Task: estimate the DFT (r2SCAN) result for an O atom (bonded to 3 Ga and 1 Zn; to 3 Ga without the defect; 2.82 Å from the defect) at interstitial H (charge -1; as H on metal; nearest metals Zn at 1.6 Å, Zn at 2.2 Å, Zn at 2.4 Å, Zn at 2.8 Å and Ga at 2.8 Å) in a-Ga-Zn-O (cation ratio Ga:Zn = 1:1) (remark: such values missed their lab check; a learned potential made the glass; usually not the lowest form at this charge; includes a lasting rearrangement of the glass).
Answer: ¹⁷O quadrupole coupling C_Q (eQV_zz/h) 2.99 MHz and EFG asymmetry parameter η 0.87

Task: estimate the DFT (r2SCAN) result for a Ga atom (bonded to 4 O; 3.61 Å from the defect) at an O vacancy (charge 0; the missing O was bonded to 3 In and 1 Ga; nearest metals Ga at 1.6 Å, In at 2.1 Å, In at 2.6 Å, In at 2.6 Å and Ga at 3.6 Å) in a-In-Ga-O (cation ratio In:Ga = 1:1) (remark: such values missed their lab check; a learned potential made the glass).
Answer: ⁷¹Ga quadrupole coupling C_Q (eQV_zz/h) 15.2 MHz and EFG asymmetry parameter η 0.40

Q: What does hybrid DFT (HSE06) give for an N vacancy with added F near the interface of SiO2 on GaN(1-100) (0.5 Å into the GaN from interface 1) (remark: one site in one model)?
A: The spin-only total magnetic moment of the supercell, charge state 0 is 0.00 μB, the d_min of the F atom (bond to Si, q = 0) is 1.673 Å and the intrinsic atomic orbital charge, F atom, q = 0 is -0.46 e.

Q: What does harmonic transition-state theory on RPBE//rev-vdW-DF2 give for the reaction RuCp2* → Ru(Cp)* + (Cp)* on Ru(10-15) precovered with 11.8 H per nm² (slab cell with a surface area of 1.69 nm²) (remark: an adsorbate's ring lies on the surface, and has nearly left its metal; may be too fast, as any rise to the separated fragments isn't counted; the reactant is unbound in this method, so this means little)?
A: The log10 of the forward rate coefficient in s⁻¹ at 200 °C is 12.6, the log10 of the forward rate coefficient in s⁻¹ at 300 °C is 12.7 and the log10 of the forward rate coefficient in s⁻¹ at 400 °C is 12.8.

Q: What does LC-ωPBE-D3(BJ)/SMD//B3LYP-D4 give for acid hydrolysis of the Ge–Si bond in the SiGe cluster model GeH(SiH3)(OH)-SiH3 by aqueous H3O⁺ (1 M etchant, +3 explicit H2O, direct reaction, no adduct formed) (remark: this method missed its lab check; a structure keeps a stray imaginary mode; probably too high, as the hydronium must stay beside the bond; ωB97M-V's barriers for Ge and SiGe are far above those from measured etch rates)?
A: The Gibbs energy of activation at 25 °C taken as the largest increase from the reactants or any preceding minimum is 194.6 kJ/mol and the log10(k_Eyring/s⁻¹) per bond at 25 °C with 1 mol/L etchant is -21.3.

Q: What does ωB97M-V/SMD//B3LYP-D4 give for oxidation of the Si-Si bond of SiH2F-SiH3 (Si cluster model) by H2O2(aq) with F⁻(aq) (3 extra explicit H2O, preassociated etchant at 1 mol/L, multistep oxidation) (remark: this method missed its lab check)?
A: The effective activation Gibbs energy at 25 °C (maximum rise above the lowest preceding minimum, reactants and off-path minima included) is 60.1 kJ/mol and the log10 of the per-bond transition state theory rate in s⁻¹ at 25 °C with 1 M preformed etchant complex is 2.3.

Task: estimate the HSE06-D3(BJ)//r2SCAN+rVV10 with a ωB97M-V cluster correction result for the etch step F2(g) → 2 F (together on the site's own Ge), with the surface's Ge-Ge (the named bond) and Ge-F parted, and Ge-F formed (the first reaction of F2 near the Ge-Ge back bond of (*Ge)(*GeH)2GeF) on Ge(110), with one H on each top Ge atom (1.36 nm² cell) (remark: not checked against measurements; its electronic state is in doubt).
Answer: E_ads of the reactant (negative if bound) -0.04 eV

Task: estimate the PBEsol ΔSCF on r2SCAN+rVV10 geometries result for a surface Ga atom (bonded to 3 N, and to C of the adsorbate; 0.1 Å above the adsorbate-free surface's top heavy atom) beside reacted AlMe2(OiPr) (split into C4H10AlO (on Ga and N) and CH3 (on Ga)) on clean (10-10)-oriented GaN surface (coverage 1.01 × 10¹⁴ cm⁻²) (remark: its lab check passed, but had no case like this; its calibration, in a metal, may not carry over; other products may be lower).
Answer: Ga 2p3/2 binding energy (referenced to the vacuum level of the adsorbate-free surface, calibrated to one measured line) 1121.44 eV

Task: estimate the PBEsol on r2SCAN+rVV10 geometries result for a Pca2_1 ZrO2 (111) slab in vacuum (6 cation layers) (polar axis c, with 1 × (OH⁻ added on the positive face and H⁺ added on the negative face), doped with 1 Ge for Zr per 46 Å² cell, dopants in the outermost cation layer at the polarization's negative face) (remark: not checked against measurements; includes a lasting rearrangement of the host).
Answer: Ge dissolution energy from rutile-phase GeO2, with monoclinic ZrO2 as by-product 0.520 eV per Ge

Q: What does PBEsol on rescaled r2SCAN geometries give for interstitial H in Ti3SiC2 [P63/mmc] (most stable site, H taken from H2 gas) (remark: not checked against measurements)?
A: The heat of solution without zero-point correction is 0.21 eV and the zero-point-corrected dissolution energy (zero-point term from r²SCAN) is 0.21 eV.

Task: estimate the r2SCAN+rVV10 result for the reaction Si-O + H2 → Si-H + H-O of one molecule with one Si-O bond in amorphous SiO_x network with stoichiometry x = 1.75 (represented by Si40O70) (at one 1.63 Å bond picked as typical, with the attacked Si bonded to 3 O and 1 Si, and the leaving O to 2 Si at an angle of 144° to the bond, in the product) (remark: the glass is a bond-switching model).
Answer: net atomic charge on the attacked Si (Bader) 2.52 e, AIM charge on the departing oxygen atom -1.45 e, Bader charge on the attacking H atom of the molecule -0.66 e and Bader charge on the transferred H atom 0.65 e

Task: estimate the r2SCAN+rVV10//rev-vdW-DF2 result for the reaction Ir(CH3C(O)CHC(CH2)O)* → Ir* + CH3C(O)CHC(CH2)O* on Ir(100) (remark: this method puts whole depositions too far uphill).
Answer: ΔE of reaction with adsorbates at infinite separation 0.00 eV